- beta-trisilicon tetranitride, Cr_Si defect, charge -1, spin 3/2, about Cs symmetry, nucleus: Si with 4 N at 1.66 to 1.74 Å, 2.97 Å from the atom with the most spin, mean of 2 alike: HSE06 (remark: the isotropic part lacks core polarization) principal ²⁹Si hyperfine value (smallest in size) -5.44 MHz, principal ²⁹Si hyperfine value (middle in size) -6.42 MHz, principal ²⁹Si hyperfine value (largest in size) -7.25 MHz